Simulation summary

With SCAN+rVV10, we obtain for a neutral ytterbium monovacancy (V_Yb) in C15 YbNi2 (24 atoms per supercell) (remark: doubtful) a D(E) averaged from about 0.4 eV below to about 0.4 eV above EF of 0.731 states/eV per atom.

Calculations on Ge2Si7C3 (space group Cm, No. 8) with LDA yield a D(E) averaged from about 0.4 eV below to about 0.4 eV above EF of 0.121 states/eV per atom.

Calculations on fluorine incorporated on the nitrogen sublattice (F_N) (site 1 of 2) in beta-Ta2N (on 1 of 9 sublattice sites) with r2SCAN+SOC yield a D(E) averaged from about 0.4 eV below to about 0.4 eV above EF of 0.412 states/eV per atom.

Calculations on Ca2Pd3AuSi4 (space group P-4m2, No. 115) with PBEsol yield a D(E) averaged from about 0.4 eV below to about 0.4 eV above EF of 0.471 states/eV per atom.

Calculations on a neutral La vacancy (next to 6 Te) in La4PoTe3 (space group Pm-3m) (32-atom cell) with HSE06 yield a D(E) averaged from about 0.4 eV below to about 0.4 eV above EF of 0.529 states/eV per atom.

With HSE06, we obtain for hafnium incorporated on the yttrium sublattice (Hf_Y) in YScPt (space group P31m, No. 157) (on 1 of 9 sublattice sites) a D(E) averaged from about 0.4 eV below to about 0.4 eV above EF of 0.687 states/eV per atom.

With r2SCAN+SOC, we obtain for a neutral Rh-on-In antisite in SrRhZnIn (space group R3m) (32-atom cell) (remark: doubtful: the average over energy may be far from the value at the Fermi level itself, and can even change the other way) a D(E) averaged from about 0.4 eV below to about 0.4 eV above EF of 0.560 states/eV per atom.

With HSE06, we obtain for a neutral carbon monovacancy (V_C) (next to 5 Hf and 1 Zr) in HfZrCN (space group P4mm, No. 99) (48 atoms per supercell) a D(E) averaged from about 0.4 eV below to about 0.4 eV above EF of 0.211 states/eV per atom.

With HSE06, we obtain for a neutral antimony interstitial (Sb_i) in HfZrSbAs (space group P-3m1, No. 164) (32 atoms per supercell) a D(E) averaged from about 0.4 eV below to about 0.4 eV above EF of 0.323 states/eV per atom.

Calculations on gold incorporated on the iridium sublattice (Au_Ir) (site 1 of 2) in TaIr (space group Pmma, No. 51) (on 1 of 12 sublattice sites) with HSE06 yield a D(E) averaged from about 0.4 eV below to about 0.4 eV above EF of 0.596 states/eV per atom.

With WC, we obtain for Y2TeS (space group P63/mmc) a D(E) averaged from about 0.4 eV below to about 0.4 eV above EF of 0.335 states/eV per atom.

Calculations on SrIrRhO6 (space group P312, No. 149) with rev-vdW-DF2 yield a D(E) averaged from about 0.4 eV below to about 0.4 eV above EF of 0.690 states/eV per atom, a spin polarisation of the electronic states near the Fermi level of 8.11 % and a maximum local spin moment of 0.702 μB.